DFT results

| Compound | Symmetry | Functional | Remark | Energy of mixing from Cs2SiF6 and Cs2SiCl6 in the Fm-3m structure [meV/atom] |
|---|---|---|---|---|
| orthorhombic Cs₂SiCl₃F₃ | Fmm2 | DFT (PBEsol) | doubtful: the cell and its end members may not have kept one structure | 12.53 |